Calculated properties

Q: What does transition-state theory on optB88-vdW//r2SCAN+rVV10 give for the reaction RuO4 → RuO3* + O* at a full inhibitor layer of thiophene (bound by thiophene → C4H4S*; 2.5 per nm²) on clean Ru(0001) (at a gas pressure of 10 Pa, in a 1.57 nm² simulation cell) (remark: not checked against measurements; an unconfirmed saddle; other bonds change too; with estimated vibrations)?
A: The log10 of the net rate per site in s⁻¹ at 150 °C, ignoring competing reactions is 3.5, the log10 of the net rate per site in s⁻¹ at 250 °C, ignoring competing reactions is 3.0 and the log10 of the net rate per site in s⁻¹ at 350 °C, ignoring competing reactions is 2.6.

Task: estimate the PBE0-D3(BJ)//ωB97X-D3(BJ) result for gaseous CuCp(PMe3) (name: (cyclopentadienyl)(trimethylphosphine)copper) (remark: not checked against measurements).
Answer: vertical ionisation energy (VIE) 6.89 eV and first adiabatic ionization energy 6.68 eV

Task: estimate the ωB97X-D3(BJ) result for gaseous Co(SiCl3)(CO)2⁺ (doublet, cation of: dicarbonyl(trichlorosilyl)cobalt).
Answer: Hirshfeld charge of the cobalt atom 0.17 e, Hirshfeld charge on the trichlorosilyl ligand 0.44 e, minimum Hirshfeld charge on a single CO ligand 0.17 e, most positive carbonyl ligand charge (Hirshfeld) 0.21 e, Hirshfeld spin on Co 1.18 and Hirshfeld spin population on the trichlorosilyl ligand -0.14

Task: estimate the PBEsol ΔSCF on r2SCAN+rVV10 geometries result for an F atom (bonded to Ta; F-Ta 1.88 Å) of intact adsorbed TaF5 on clean RuAl(110) slab (areal coverage of 1.00 per square nanometer) (remark: not checked against measurements; a charge-transfer final state, so the main line may lie higher).
Answer: F 1s XPS chemical shift from F in the 1.84 Å F–Ta bond of gas-phase TaF5 (work function of the adsorbate-free surface added) -4.55 eV

Q: What does ωB97X-D3(BJ) give for gaseous ReO2F3⁺ (doublet, cation of: trifluorodioxorhenium)?
A: The smallest F–Re–O bond angle is 80 degrees, the ∠(F–Re–O)_max is 138 degrees and the θ_O-Re-O is 111 degrees.

Q: What does RPBE-D3//r2SCAN+rVV10 give for O2 adsorbed on H-terminated Ge(100)-(2×1) with one H per dimer atom (undissociated, 0.78 molecules/nm²) (remark: not checked against measurements; at best metastable, as a reacted form is lower in r2SCAN+rVV10; a bond of the surface opens)?
A: The energy of adsorption, negative when adsorption is favorable is -0.93 eV.

Task: estimate the TASK on r2SCAN geometries result for heavily doped Ge (Fd-3m) with Bi substituting for 1.56% of the host atoms (6.8×10²⁰ cm⁻³) (periodic neutral impurities, r2SCAN lattice of the undoped host, spin-orbit coupling neglected, conduction band minimum taken at the L point) (remark: the same calculation in HSE06 missed its lab check; the band edge that is followed isn't the host's outermost in this method).
Answer: calculated ΔEg on doping (host-like band edges) -0.053 eV

Task: estimate the LAK + Boltzmann transport with a constant mean free path result for Ca5Hg3 (I4/mcm) (r2SCAN structure) (remark: not checked against measurements).
Answer: transverse Lorentz-force magnetoresistance Δρ/ρ (mean over three axes, B × MFP = 100 T nm) 8.1 %, transverse Lorentz-force magnetoresistance Δρ/ρ (mean over three axes, B × MFP = 1000 T nm) 120 %, orbital magnetoresistance with field parallel to current (average of three axes, B times mean free path = 100 T nm) 3.4 % and orbital magnetoresistance with field parallel to current (average of three axes, B times mean free path = 1000 T nm) 33 %

Q: What does transition-state theory on HSE06-D3(BJ)//r2SCAN+rVV10 with a ωB97M-V cluster correction give for the etch step (*Ge)SiCl3 + Cl(g) → *Ge• + SiCl4(g) (Cl• breaking the last Si-Ge back bond, from the Si side; once the site has reacted with 2 Cl2; Ge in place of two of the site's Si neighbours) on Si(100) 2×1 with both atoms of every dimer bearing one Cl (1.18 nm² surface cell) (remark: r2SCAN+rVV10 missed its lab check on barriers; includes the strain of a crowded layer; semilocal DFT tends to lower or remove radicals' barriers)?
A: The common logarithm of the elementary-step rate constant in s⁻¹ at 25 °C, referenced to the adsorbed state is 2.1 and the common logarithm of the elementary-step rate constant in s⁻¹ at 250 °C, referenced to the adsorbed state is 6.6.

Task: estimate the LDA result for wurtzite GaN containing 33.3 at.% scandium relative to total cations ((0001) thin film under -1% biaxial strain, one quasirandom Ga32Sc16N48 supercell, monodomain state) (remark: not checked against measurements).
Answer: stiffness coefficient C11 296 GPa, stiffness coefficient C12 155 GPa, stiffness coefficient C13 135 GPa, stiffness coefficient C33 258 GPa and stiffness coefficient C44 70 GPa

Q: What does PBEsol give for the Y-Pt-Ga compound Y3Pt2Ga9 (Immm) (structure optimized with r2SCAN, axes chosen so that c > b > a)?
A: The average Fermi velocity is 6.28 ×10⁵ m/s.

Task: estimate the LC-ωPBE-D3(BJ)/SMD//B3LYP-D4 with no outer waters and a literature proton hydration energy result for the aqueous equilibrium [Zr(OH)4(H2O)2] ⇌ [Zr(OH)5(H2O)]⁻ + H⁺ (remark: the same calculation in ωB97M-V/SMD missed its lab check; the method's mean absolute error on like measurements is 4.1 log units).
Answer: acidity constant pK_a at 25 °C 11.8